DFT results

r2SCAN shifted to the HSE06 gap run on tetragonal CsK2TcO4 (#121) finished: long-wavelength refractive index = 1.77, high-frequency relative permittivity = 3.13, 589 nm refractive index = 1.82, double refraction at long wavelengths = 0.041, optical birefringence at 589 nm = 0.058, direct absorption onset at α = 1 μm⁻¹ = 2.90 eV
DFT (r2SCAN) run on FrVTeO6 (Imma) finished: E(VB) − E(VB−1) = 0.00 eV
DFT (r2SCAN) run on tetragonal Mn4Ni15In (#123) finished: cell volume per atom = 11.5 Å^3/atom
DFT (r2SCAN) run on monoclinic Ti2WC3 (#12) finished: Ti 3d projected DOS at the Fermi level (states/eV per Ti atom) = 0.36, W 5d projected DOS at the Fermi level (states/eV per W atom) = 0.56, C 2p projected DOS at the Fermi level (states/eV per C atom) = 0.15
DFT (r2SCAN) run on tetragonal Rh3InGa2 (#123) finished: ε1 at 633 nm = 1.9, absorptive part ε2 of the complex permittivity for 633 nm light = 16
DFT (r2SCAN) run on KCo2S2 (I4/mmm) finished: bulk modulus = 53 GPa
DFT (r2SCAN) run on tetragonal TmNi2B2C (#139) finished: formation energy from the elements = -0.59 eV atom⁻¹
r2SCAN+rVV10 run on triclinic C13H12AgN3S2 (#2) finished: number of electrons in occupied 1s states per H atom = 0.7, centre of gravity of the occupied H 1s states with respect to the top of the valence band = -6.39 eV, number of electrons in occupied 3p states per S atom = 4.2, centre of gravity of the occupied S 3p states with respect to the top of the valence band = -2.82 eV